Simulation summary

When CaMnO$_7$Sb (P-3, trigonal) is calculated with r2SCAN+U+rVV10, the net magnetization is 0.0 μB/atom. We ran r2SCAN meta-GGA on MgSiN$_2$ (magnesium silicon nitride) (Pmc2$_1$, orthorhombic) and found that its net magnetization is 0.0 μB/atom. We ran r2SCAN meta-GGA on La$_2$Pd$_3$S$_4$Sr (I-42d, tetragonal) and found that its net magnetization is 0.0 μB/atom. We ran r2SCAN meta-GGA on Cu$_7$Ge$_2$ (Im-3m, cubic) and found that its net magnetization is 0.0 μB/atom. When CuRu2Cl6 (Cm) is calculated with r2SCAN meta-GGA (remark: the magnetic order is undecided), the net magnetization is 0.0 μB/atom. When Br$_{32}$Ca$_{16}$Cs$_{15}$I$_{16}$Ni (Cm, monoclinic) is calculated with r2SCAN0 (remark: the magnetic order is undecided), the net magnetization is 0.0 μB/atom. We ran r2SCAN meta-GGA on PtAg (P4/mmm) and found that its net magnetization is 0.0 μB/atom. We ran r2SCAN meta-GGA on Fe$_3$Hg$_3$Ti$_4$ (P4/mmm, tetragonal) (remark: the magnetic order is undecided) and found that its net magnetization is 0.0 μB/atom. When AlHgInS$_4$ (I-4, tetragonal) is calculated with r2SCAN meta-GGA, the net magnetization is 0.0 μB/atom. When Ba$_3$Bi$_4$Hf$_4$K$_4$O$_{24}$Rb (P-43m, cubic) is calculated with r2SCAN meta-GGA, the net magnetization is 0.0 μB/atom. We ran r2SCAN+rVV10 on As$_3$Nd$_3$Se$_2$ (C2/m, monoclinic) (remark: 4f moments left out) and found that its net magnetization is 0.0 μB/atom. When NiPtSi (P4/nmm, tetragonal) is calculated with r2SCAN meta-GGA, the net magnetization is 0.0 μB/atom. We ran r2SCAN meta-GGA on Cs5K3BaTi2O9 (P-1) and found that its net magnetization is 0.0 μB/atom. When C$_8$Sn$_6$Ta$_3$Ti$_9$ (Pm, monoclinic) is calculated with r2SCAN meta-GGA, the net magnetization is 0.0 μB/atom. We ran r2SCAN meta-GGA on C$_{12}$Ca$_3$Pd$_2$ (R-3m, rhombohedral) and found that its net magnetization is 0.0 μB/atom. When NiPd$_3$Sc$_4$ (Im-3m, cubic) is calculated with r2SCAN meta-GGA, the net magnetization is 0.0 μB/atom.